Computed values

[r²SCAN+rVV10 with HSE06 band edges] P63/mmc Mg(0001) on I4/mmm La2O2Te(101), fit 4 (remark: this method failed a lab check: a barrier's change between two metals on one substrate): electron Schottky barrier = 1.43 eV, hole Schottky barrier = 1.19 eV
[r²SCAN+rVV10] YH2(111) (Fm-3m)/TaN(100) (Fm-3m) junction, lattice match 2: W_sep = 2.06 J m-2, minimum interfacial distance = 1.93 Å, contact potential difference Φ(YH2) − Φ(TaN) = 0.0428 eV